First-principles data

Task: estimate the PBE+D3(BJ) result for ordered W$_{1.5}$Mo$_{0.5}$S$_{3}$O (Cm).
Answer: formation energy -1.15 eV/atom

Q: What does PBE give for Sc$_{3}$In$_{2}$AlN$_{6}$ (C2/m)?
A: The volume is 11.6 Å^3/atom.

Q: What does PBEsol give for MoTi (Pm$\bar{3}$m)?
A: The theoretical E$_{gap}$ is 0.00 eV.

Task: estimate the PBEsol result for Y3LuO3S3 (Pm) (remark: doubtful).
Answer: orientationally averaged effective hole mass (harmonic average) 0.966 mₑ

Q: What does BLYP give for Zn2SO (P-4m2) (remark: doubtful: the differences between the cells may be largely numerical noise or rounding)?
A: The polycrystalline shear modulus in the Voigt-Reuss-Hill approximation is 32.10 GPa and the E$_{VRH}$ is 85.40 GPa.

Task: estimate the PBEsol result for the ordered Sn$_{0.5}$Ge$_{0.5}$O$_{2}$ (100) surface (Cmmm) (6.5 Å thick film).
Answer: ionization potential 8.18 eV

Q: What does MACE-MPA-0 (machine-learned potential) give for the neutral Sn vacancy (V$_{\mathrm{Sn}}$) in ordered Li$_{2}$AuSi$_{0.5}$Sn$_{0.5}$ (R3m) (32-atom cell, μ$_{i}$ = μ$_{i}$(pure element))?
A: The defect formation enthalpy ΔH$_{f}$ is 1.13 eV.

Task: estimate the AM05 result for NiAs-type PdTe.
Answer: electronic density of states near the Fermi level (within about 0.4 eV) 0.513 states/eV per atom

Task: estimate the PBE result for a P-on-O substitution (P$_{\mathrm{O}}$) in Mg$_{3}$O$_{2}$Se (P$\bar{3}$m1) (1/8 substitution).
Answer: lattice parameter a 3.380 angstrom, c-axis length 8.522 angstrom, mean distance between the dopant and its 6 nearest neighbours 2.432 angstrom and atomic volume change ΔΩ/Ω$_{0}$ 7.651 %

Task: estimate the LDA result for ordered Cs$_{2}$Sb$_{1.5}$AsP$_{0.5}$ (Cm) (remark: doubtful: it includes the strain energy of another functional's geometry).
Answer: mixing enthalpy with respect to Cm Cs$_{4}$Sb$_{3}$P$_{3}$ and Cm Cs$_{4}$Sb$_{3}$As$_{3}$ 0.265 meV per atom

Q: What does PBE give for a neutral Ga interstitial in zinc-blende GaSb (F-43m) (32-atom cell)?
A: The maximum change in position of a host atom is 0.119 angstrom.

Task: estimate the LDA result for a neutral H interstitial in hexagonal diamond Si (P63/mmc) (36-atom cell, from the pure elements) (remark: doubtful: it includes the strain energy of another functional's geometry).
Answer: defect formation enthalpy ΔH$_{f}$ 1.15 eV

Task: estimate the PBEsol result for a Nb-on-Ti substitution (Nb$_{\mathrm{Ti}}$) (3-fold site) in alpha-Ti$_{3}$AlC$_{2}$ (with 5.56% niobium).
Answer: electronic density of states near the Fermi level (within about 0.4 eV) 0.327 states/eV per atom

When WN (phase not stated) is measured, the density is 15940 kg/m³.
Q: What does PBEsol give for WN (P6$_{3}$mc)?
A: The lattice parameter a is 2.887 angstrom, the c-axis length is 6.395 angstrom, the ρ$_{calc}$ is 14.23 g/cm^3, the mean nearest-neighbour distance is 1.985 angstrom and the min. internuclear distance is 1.985 angstrom.

Q: What does rev-vdW-DF2 give for a P-on-Ge substitution (P$_{\mathrm{Ge}}$) in Si$_{4}$C$_{3}$Ge (Amm2) (1/4 substitution)?
A: The electronic density of states near the Fermi level (within about 0.4 eV) is 0.097 states/eV per atom.

Task: estimate the PET-OMat-S (machine-learned potential) result for a Na-on-K substitution (Na$_{\mathrm{K}}$) in rhombohedral KNbO$_{3}$ (1/7 substitution).
Answer: substitution energy 0.22 eV

Task: estimate the PBE result for the neutral Sn vacancy (V$_{\mathrm{Sn}}$) in GeSiCSn (R3m) (cell size N$_{atoms}$ = 28).
Answer: electronic density of states near the Fermi level (within about 0.4 eV) 0.251 states/eV per atom

Q: What does rev-vdW-DF2 give for a freestanding sheet of ordered W$_{0.5}$Mo$_{0.5}$O$_{3}$ (Pm) (2 monolayers) (remark: doubtful)?
A: The ionization potential is 7.87 eV.

Q: What does SevenNet-l3i5 (machine-learned potential) give for P substituting for O (site 1 of 3) in KLaTa2O6 (Cmmm) (1 in 18)?
A: The substitution energy is 4.45 eV.

Q: What does PBE give for a slab cut parallel to the (010) plane of PtAuSn$_{8}$ (roughly 12 angstroms thick, using the ordered phase's crystallographic axes, outermost tin atoms replaced by gallium) (remark: doubtful)?
A: The electronic density of states near the Fermi level (within about 0.2 eV) is 0.457 states/eV per atom.

Task: estimate the RPBE result for a sheet of Hf2Sn2Te3SSe4.
Answer: theoretical E$_{gap}$ 0.00 eV

When GeTe (R3m) is measured, the electron affinity is 4.2 eV (2e+20 carriers per cm³, from Al-Al2O3-GeTe junction, tunnelling).
Q: What does PBEsol give for the (100) surface of cubic GeTe (Fm-3m) (12.0 Å film) (remark: doubtful: the cells may differ in a second way, such as a distortion that only some of them made, so their differences needn't come from the stated change)?
A: The electron affinity χ is 3.79 eV.

In experiments on bulk GaN (zincblende, F-43m), the band gap is 3.3 eV (0 K).
Task: estimate the HSE06@PBE result for the zinc-blende GaN (110) surface (F$\bar{4}$3m) (15.9 Å thick film).
Answer: theoretical E$_{gap}$ 2.81 eV

Task: estimate the rVV10 result for ordered W$_{0.25}$Mo$_{0.75}$Te$_{2}$ (Imm2).
Answer: lattice parameter a 3.599 angstrom, b-axis length 28.46 angstrom and c-axis length 6.233 angstrom

Task: estimate the PET-OMat-S+D3(BJ) (machine-learned potential) result for a Pb-on-Sb substitution (Pb$_{\mathrm{Sb}}$) in a sheet of Bi$_{4}$Sb$_{2}$Te$_{9}$ (1/4 substitution).
Answer: substitution energy -0.26 eV

Q: What does PBE give for the (110) surface of CuSn4 (Ccce) (8.3 Å film) (remark: doubtful: it includes the strain energy of another functional's geometry)?
A: The γ$_{surf}$ is 0.39 J m⁻².

Q: What does HSE06@PBE give for the Cd$_{3}$Se$_{2}$Te (11$\bar{2}$0) surface (P3m1) (9.0 Å thick film)?
A: The electron affinity χ is 4.11 eV.

Q: What does HSE06 give for a slab cut parallel to the (100) plane of MgZn$_{2}$Te$_{3}$ (slab thickness ca. 11 Å, Miller indices {110} in the underlying cubic lattice, Se substitution at the outermost Te positions)?
A: The theoretical E$_{gap}$ is 2.48 eV.

Q: What does PET-OMAD-S (machine-learned potential) give for the ordered Hf$_{0.5}$Ti$_{0.5}$Ge (010) surface (P2$_{1}$/m) (7.6 Å thick film)?
A: The γ$_{surf}$ is 1.66 J m⁻².

Q: What does r²SCAN+rVV10 give for the Ti$_{2}$NbN$_{3}$ (001) surface (I4/mmm) (6.4 Å thick film)?
A: The electronic density of states near the Fermi level (within about 0.2 eV) is 0.342 states/eV per atom.

Task: estimate the PBE result for the neutral K vacancy (V$_{\mathrm{K}}$) in ordered K$_{0.5}$Na$_{0.5}$MgAs (P4mm) (cell size N$_{atoms}$ = 24) (remark: doubtful).
Answer: net spin magnetisation per cell 0.000 μB and maximum local spin moment 0.000 μB

Task: estimate the r2SCAN result for Cu substituting for Ni in Zr3Ni3Sb4 (I-43d) (1 in 12).
Answer: lattice parameter a 9.105 angstrom, mean distance between the dopant and its 8 nearest neighbours 2.704 angstrom and atomic volume change ΔΩ/Ω$_{0}$ 0.408 %